Formula & Space group & Case & Method & Remark & ΔE relative to the B1 phase [meV atom⁻¹] \\
\hline
NTi & P6_3/mmc, No. 194 & P63/mmc symmetry prior to optimization & HSE & doubtful: it includes the strain energy of another functional's geometry & 129.6 \\
OSr & P6_3/mmc, No. 194 & P63/mmc symmetry prior to optimization & WC & doubtful: it includes the strain energy of another functional's geometry & 75.65 \\
CaO & F-43m & - & rigid-ion Morse (force field) & - & 323.8 \\
NiAs-type BaO & - & P63/mmc symmetry prior to optimization & WC & doubtful: it includes the strain energy of another functional's geometry & 3.62 \\